Q: What does transition-state theory on ωB97M-V//r²SCAN+rVV10 give for HfCl4 adsorbed on a full inhibitor layer of benzoic acid (bound by PhCOOH + OH* → C7H5O2* + H2O; 3.4 per nm²) on non-crystalline SiO₂ with 4.1 surface OH groups per square nanometer (supercell area 1.45 nm², p_gas = 10 Pa) (remark: not checked against measurements; one patch of a glass that a learned potential made; the slab has a lower form; with estimated vibrations)?
A: The log10 of the equilibrium fractional coverage by the intact molecule at 250 °C, ignoring reactions is -3.0.

Task: estimate the transition-state theory on r²SCAN+rVV10 result for tricarbonyl(trimethylenemethane)ruthenium adsorbed on 0.50 ML O/Mo(110) in the (2×1) phase (3-fold hollow sites) (supercell area 1.12 nm², p_gas = 10 Pa) (remark: not checked against measurements; a lower, reacted state exists).
Answer: log10 of the equilibrium fractional coverage by the intact molecule at 250 °C, ignoring reactions -5.5

Task: estimate the transition-state theory on optB88-vdW//r²SCAN+rVV10 result for butanethiol adsorbed on NiAl (110), bare (supercell area 0.92 nm², p_gas = 10 Pa) (remark: not checked against measurements).
Answer: log10 of the equilibrium fractional coverage by the intact molecule at 250 °C, ignoring reactions -6.0

Q: What does transition-state theory on HSE06-D3(BJ)//r²SCAN+rVV10 give for bis(ethylcyclopentadienyl)ruthenium adsorbed on a full inhibitor layer of aniline (bound by aniline + OH* → C6H6N* + H2O; 2.7 per nm²) on amorphous MoO₃ slab with a surface OH density of 4.1 per nm², modeling the native oxide on molybdenum (supercell area 1.46 nm², p_gas = 10 Pa) (remark: not checked against measurements; one patch of a glass that a learned potential made; with estimated vibrations)?
A: The log10 of the equilibrium fractional coverage by the intact molecule at 250 °C, ignoring reactions is -5.2.

Q: What does transition-state theory on rev-vdW-DF2//r²SCAN+rVV10 give for bis(ethylcyclopentadienyl)ruthenium adsorbed on a full inhibitor layer of p-toluidine (bound by toluidine → C7H8N* + ½ H2; 1.9 per nm²) on bare (0001) face of ruthenium (supercell area 1.57 nm², p_gas = 10 Pa) (remark: not checked against measurements; with estimated vibrations)?
A: The log10 of the equilibrium fractional coverage by the intact molecule at 250 °C, ignoring reactions is -8.0.

Task: estimate the transition-state theory on r²SCAN+rVV10 result for MoCl5 adsorbed on a full inhibitor layer of pinacolborane (bound by HBpin → BC6H12O2* + ½ H2; 2.7 per nm²) on bare (110) face of tungsten (supercell area 1.48 nm², p_gas = 10 Pa) (remark: not checked against measurements; each molecule is taken to wait as the bound ion; it binds more strongly between the inhibitors; the adsorbed precursor is ionized, so this holds only at about one per cell; with estimated vibrations).
Answer: log10 of the equilibrium fractional coverage by the intact molecule at 400 °C, ignoring reactions 0.0

Q: What does transition-state theory on rev-vdW-DF2//r²SCAN+rVV10 give for (1,3-cyclohexadiene)(p-cymene)ruthenium adsorbed on a full inhibitor layer of aniline (bound by aniline → C6H6N* + ½ H2; 4.5 per nm²) on TiN (100), bare (supercell area 1.78 nm², p_gas = 10 Pa) (remark: not checked against measurements; with estimated vibrations)?
A: The log10 of the equilibrium fractional coverage by the intact molecule at 250 °C, ignoring reactions is -10.6.

Q: What does transition-state theory on optB88-vdW//r²SCAN+rVV10 give for tricarbonyl(trimethylenemethane)ruthenium adsorbed on a full inhibitor layer of acetylacetone (enol) (bound by Hacac → C5H7O2* + ½ H2; 2.7 per nm²), less one molecule per cell, on bare Cu(111) (1.48 nm² cell, gas at 10 Pa) (remark: not checked against measurements; the inhibitors move aside, over an unknown barrier; with estimated vibrations)?
A: The log10 of the equilibrium fractional coverage by the intact molecule at 250 °C, ignoring reactions is -8.3.

Q: What does transition-state theory on optB88-vdW//r²SCAN+rVV10 give for H2 adsorbed on β-Si3N4(0001) with 6.0 OH and 6.0 NH per nm², carrying the product of O-H* + RuCp2 → O-Ru(C5H5)* + CpH (supercell area 1.50 nm², p_gas = 10 Pa) (remark: not checked against measurements; the slab has a lower form)?
A: The log10 of the equilibrium fractional coverage by the intact molecule at 250 °C, ignoring reactions is -6.7.

Q: What does transition-state theory on rev-vdW-DF2//r²SCAN+rVV10 give for H2 adsorbed on Cu₂O(100) with 5.6 μ-OH/nm² (a copper native-oxide model) bearing the O-MoO₂Br* product of O-H* + MoO₂Br₂ → O-MoO₂Br* + HBr (supercell area 1.43 nm², p_gas = 10 Pa) (remark: not checked against measurements)?
A: The log10 of the equilibrium fractional coverage by the intact molecule at 250 °C, ignoring reactions is -7.0.

Task: estimate the transition-state theory on HSE06-D3(BJ)//r²SCAN+rVV10 result for trimethylgallium adsorbed on a full inhibitor layer of butanethiol (bound by BuSH + OH* → C4H9S* + H2O; 3.3 per nm²), less one molecule per cell, on non-crystalline HfO₂ with 6.7 surface OH groups per square nanometer (supercell area 1.19 nm², p_gas = 10 Pa) (remark: not checked against measurements; one patch of a glass that a learned potential made; with estimated vibrations).
Answer: log10 of the equilibrium fractional coverage by the intact molecule at 250 °C, ignoring reactions -4.8

Task: estimate the transition-state theory on r²SCAN+rVV10 result for tetrakis(dimethylamido)hafnium adsorbed on a full inhibitor layer of bis(dimethylamino)dimethylsilane (bound by SiMe2(NMe2)2 + H* → SiC4H12N* + C2H7N; 1.9 per nm²), less one molecule per cell, on amorphous RuO₂ film on Ru(0001) bearing 3.8 OH/nm² (model of the native oxide on Ru) (supercell area 1.57 nm², p_gas = 10 Pa) (remark: not checked against measurements; one patch of a glass that a learned potential made; with estimated vibrations).
Answer: log10 of the equilibrium fractional coverage by the intact molecule at 250 °C, ignoring reactions -0.2

Task: estimate the transition-state theory on optB88-vdW//r²SCAN+rVV10 result for H2 adsorbed on amorphous Ta2O5 with 4.7 OH per nm², carrying the product of O-H* + Ru(EtCp)(NC4H4) → O-Ru(EtCp)* + pyrrole (1.27 nm² cell, gas at 10 Pa) (remark: not checked against measurements; one patch of a glass that a learned potential made; the slab has a lower form).
Answer: log10 of the equilibrium fractional coverage by the intact molecule at 250 °C, ignoring reactions -8.3

Q: What does transition-state theory on optB88-vdW//r²SCAN+rVV10 give for tricarbonyl(2,3-dimethylbutadiene)ruthenium adsorbed on Si(100)-(2×1) surface with one OH and one H per dimer and all OH groups aligned on one side of the row (supercell area 1.18 nm², p_gas = 10 Pa) (remark: not checked against measurements)?
A: The log10 of the equilibrium fractional coverage by the intact molecule at 250 °C, ignoring reactions is -6.9.

Task: estimate the transition-state theory on r²SCAN+rVV10 result for MoCl5 adsorbed on a full inhibitor layer of pyridine (bound by pyridine → C5H4N* + ½ H2; 5.2 per nm²) on clean c-TaN(100), distorted (supercell area 1.54 nm², p_gas = 10 Pa) (remark: not checked against measurements; each molecule is taken to wait as the bound ion; the adsorbed precursor is ionized, so this holds only at about one per cell; the ideal slab's distortion is peculiar to this cell; the reference layer relaxed to a lower form; with estimated vibrations).
Answer: log10 of the equilibrium fractional coverage by the intact molecule at 400 °C, ignoring reactions 0.0

Task: estimate the transition-state theory on r²SCAN+rVV10 result for HfCl4 adsorbed on a full inhibitor layer of bis(dimethylamino)dimethylsilane (bound by SiMe2(NMe2)2 + H* → SiC4H12N* + C2H7N; 1.8 per nm²) on non-crystalline Al₂O₃ with 7.2 surface OH groups per square nanometer (supercell area 1.11 nm², p_gas = 10 Pa) (remark: not checked against measurements; one patch of a glass that a learned potential made; the slab has a lower form; with estimated vibrations).
Answer: log10 of the equilibrium fractional coverage by the intact molecule at 250 °C, ignoring reactions -0.2

Task: estimate the transition-state theory on optB88-vdW//r²SCAN+rVV10 result for (dimethylamino)trimethylsilane adsorbed on bare (110) face of tantalum (supercell area 1.23 nm², p_gas = 10 Pa) (remark: not checked against measurements).
Answer: log10 of the equilibrium fractional coverage by the intact molecule at 250 °C, ignoring reactions -4.7

Q: What does transition-state theory on r²SCAN+rVV10 give for H2 adsorbed on a-TiO₂ (4.1 OH/nm²) bearing O-MoO₂(acac)* formed by O-H* + MoO₂(acac)2 → O-MoO₂(acac)* + Hacac (supercell area 1.46 nm², p_gas = 10 Pa) (remark: not checked against measurements; one patch of a glass that a learned potential made; the precursor's own reaction is doubtful)?
A: The log10 of the equilibrium fractional coverage by the intact molecule at 250 °C, ignoring reactions is -8.1.